Q: What does hybrid DFT (HSE06) give for SrSn$_{3}$Se$_{4}$ [Pm, no. 6]?
A: The hole Fermi surface complexity factor (HSE06) is 1.7, the HSE06 hole effective mass along the lightest direction is 0.18 m0, the HSE06-calculated hole mass m$_{h}$ along the highest-mass direction is 3.05 m0, the smallest HSE06-calculated vertical energy distance from the hole band to the next band near the VB edge is 0.25 eV, the assured hole Fermi surface complexity factor (HSE06) is 1.7 and the assured hole DOS mass m$_{dh}$ calculated with the HSE06 hybrid functional is 0.41 m0.

Q: What does DFT (r2SCAN) give for a neutral O-site vacancy (VO) in SrCaRu$_{2}$O$_{6}$ [Pmc2$_{1}$, no. 26] (O-rich regime)?
A: The E$_{f}$ is 3.7 eV.